1. a-Ga–In–Zn–O (16.3 at.% Ga, 16.3 at.% In, 9.2 at.% Zn and 58.2 at.% O): r²SCAN (remark: a learned potential made the glass) static dielectric constant 13.0
2. a-Nb–Te–O (8.6 at.% Nb, 23.3 at.% Te and 68.1 at.% O): r²SCAN (remark: a learned potential made the glass) static dielectric constant 27.7